{"formula": "orthorhombic SmV2O6(IO3)", "sg": "Pbcm, #57", "xc": "r2SCAN", "remark": "4f levels left out", "calculated E_gap [eV]": 2.7}
{"formula": "hexagonal Y3PdIn3Ge2", "sg": "P-62m, #189", "xc": "r2SCAN", "average volume of yttrium atoms by Bader partitioning [Å^3]": 16.9, "average volume of palladium atoms by Bader partitioning [Å^3]": 22.9, "average volume of indium atoms by Bader partitioning [Å^3]": 23.4, "average volume of germanium atoms by Bader partitioning [Å^3]": 28.3}
{"formula": "LaMgAl4", "sg": "P6/mmm", "xc": "r2SCAN", "EFG Vzz (La) [×10²¹ V/m²]": -3.75, "EFG asymmetry (La)": 0.00, "magnitude of the La quadrupole coupling constant [MHz]": 18.7, "highest pure quadrupole resonance frequency of lanthanum [MHz]": 4.01, "EFG Vzz (Mg) [×10²¹ V/m²]": -0.50, "EFG asymmetry (Mg)": 0.00}
{"formula": "hexagonal SrFe12O19", "sg": "P6_3/mmc, #194", "xc": "r2SCAN+U", "EFG Vzz (Sr) [×10²¹ V/m²]": -2.46, "EFG asymmetry (Sr)": 0.00, "magnitude of the Sr quadrupole coupling constant [MHz]": 18.1, "highest pure quadrupole resonance frequency of strontium [MHz]": 3.02}
{"formula": "orthorhombic Ta3FeRu4", "sg": "Pmmm, #47", "xc": "r2SCAN", "V/N [A^3/atom]": 15}
{"formula": "Cd4Al6O12Se", "sg": "I-43m", "xc": "r2SCAN", "Pugh's ductility index (B/G)": 3.16, "speed of sound (longitudinal) [km s⁻¹]": 6.07, "transverse acoustic velocity [km s⁻¹]": 2.86, "vm [km s⁻¹]": 3.22, "Debye temperature [K]": 386, "minimum lattice thermal conductivity [W/m·K]": 1.1}
{"formula": "cubic Nb3Al3N", "sg": "Fd-3m, #227", "xc": "r2SCAN", "reflectance at 450 nm [%]": 50, "reflectance at 550 nm [%]": 51, "reflectance at 633 nm [%]": 56, "reflectance at 650 nm [%]": 57}
{"formula": "tetragonal CaPd2Ag", "sg": "P4/mmm, #123", "xc": "r2SCAN", "shear modulus of elasticity [GPa]": 41.4, "E [GPa]": 109, "Poisson's ratio": 0.31, "ρ [g/cm3]": 8.44, "bulk modulus (K) [GPa]": 97.0, "universal anisotropy index A^U": 0.53}
{"formula": "hexagonal K2CrF6", "xc": "HSE06", "calculated minimum direct band gap [eV]": 3.36}
{"formula": "orthorhombic BaMnO2At", "sg": "Cmcm, #63", "xc": "r2SCAN+U+rVV10", "V/N [A^3/atom]": 24}
{"formula": "Na2Cd(SeO4)2·2H2O", "sg": "P21/c", "xc": "r2SCAN", "calculated E_gap [eV]": 3.9}
{"formula": "cubic RuZn3", "sg": "Pm-3m, #221", "xc": "r2SCAN", "C11 [GPa]": 213, "C12 [GPa]": 133, "C44 [GPa]": 98.8}
{"formula": "rhombohedral TiV7", "sg": "R-3m, #166", "xc": "r2SCAN", "density of states at the Fermi energy [per eV per atom]": 1.36}
{"formula": "tetragonal AuHfF6", "sg": "I4/mmm, #139", "xc": "r2SCAN", "spontaneous magnetization [T]": 0.075}
{"formula": "tetragonal MoZn", "sg": "I4/mmm, #139", "xc": "r2SCAN", "average volume of molybdenum atoms by Bader partitioning [Å^3]": 16.2, "average volume of zinc atoms by Bader partitioning [Å^3]": 13.4}
{"formula": "La6Co2Cu", "sg": "Immm", "xc": "r2SCAN", "formation energy per atom [eV atom⁻¹]": 0.0}
{"formula": "HoBr3", "sg": "C2/m", "xc": "r2SCAN+rVV10 shifted to the HSE06 gap", "refractive index at 589 nm normal to the ab plane": 1.89, "refractive index na at 589 nm": 1.92, "refractive index nb at 589 nm": 1.92}
{"formula": "tetragonal Ba2La4Bi3N2", "sg": "I4/mmm, #139", "xc": "r2SCAN+rVV10", "N(EF) including spin-orbit coupling [per eV per atom]": 0.31}
{"formula": "tetragonal FrSrSb", "sg": "P4/nmm, #129", "case": "121Sb nuclear gamma resonance (NGR) spectrum", "xc": "r2SCAN+rVV10", "δ(Sb) relative to InSb [mm/s]": 1.15, "Sb quadrupole coupling constant [mm/s]": -1.75, "EFG Vzz (Sb) [×10²¹ V/m²]": 3.99, "EFG asymmetry (Sb)": 0.00}
{"formula": "monoclinic Na2CaCeSe4", "sg": "P2/m, #10", "xc": "r2SCAN+rVV10", "C46 [GPa]": 5.7}
{"formula": "NaCo2F6", "sg": "C2/m", "xc": "r2SCAN+U", "conduction-band density-of-states effective mass [m₀]": 9.9, "effective conduction band density of states (300 K) [per cm³]": 7.8e+20, "energy difference from the first conduction band to the next with the same spin [eV]": 2.06, "E_CBM(opposite spin) − E_CBM [eV]": 4.74, "mh* [m₀]": 37, "DOS effective mass m*_DOS (holes) [m₀]": 19}
{"formula": "tetragonal Mg2Cu5Zn", "sg": "P4/mmm, #123", "xc": "r2SCAN", "avg. Bader charge (Mg) [e]": 1.59, "avg. Bader charge (Cu) [e]": -0.60, "avg. Bader charge (Zn) [e]": -0.19}
{"formula": "monoclinic SrMg9In3", "sg": "C2/m, #12", "xc": "r2SCAN", "formation energy per atom [eV atom⁻¹]": -0.1}
{"formula": "monoclinic Cs2K3NpO6", "sg": "C2/m, #12", "case": "237Np nuclear gamma resonance (NGR) spectrum", "xc": "r2SCAN", "δ(Np) relative to NpAl2 [mm/s]": -80, "Np quadrupole coupling constant [mm/s]": -13.79, "EFG Vzz (Np) [×10²¹ V/m²]": -7.05, "EFG asymmetry (Np)": 0.32}
{"formula": "monoclinic Ta2MoTe6", "sg": "Cm, #8", "xc": "r2SCAN+rVV10", "magnetic moment [Bohr magnetons per atom]": 0.0}
{"formula": "tetragonal FeCoIr", "sg": "I4mm, #107", "xc": "r2SCAN", "V/N [A^3/atom]": 13}
{"formula": "orthorhombic MnGa3", "sg": "Pnma, #62", "xc": "r2SCAN", "V/N [A^3/atom]": 16}
{"formula": "Fr2NaCmBr6", "sg": "Fm-3m", "xc": "HSE06", "calculated E_gap [eV]": 5.3}
{"formula": "monoclinic NbVFe2Sb2", "sg": "Pm, #6", "xc": "r2SCAN", "C44 [GPa]": 52.3, "C55 [GPa]": 54.2, "C66 [GPa]": 105, "C15 [GPa]": 0.0, "C25 [GPa]": -1.3, "C35 [GPa]": -1.0}
{"formula": "trigonal Ba3CaTc2O9", "sg": "P-3m1, #164", "xc": "r2SCAN", "dNN(Tc–O) [Å]": 1.90, "dNN(Ca–O) [Å]": 2.25, "dNN(Ba–O) [Å]": 2.88}
{"formula": "Y4PdPt5", "sg": "C2/m", "xc": "r2SCAN", "shear modulus of elasticity [GPa]": 40.4, "E [GPa]": 110, "Poisson's ratio": 0.36, "ρ [g/cm3]": 11.7, "bulk modulus (K) [GPa]": 125, "universal anisotropy index A^U": 0.79}
{"formula": "rhombohedral LaMgAu4Ga2", "sg": "R-3m, #166", "xc": "r2SCAN", "Re εr at 633 nm wavelength": -9.6, "imaginary part of the dielectric function at 633 nm": 15}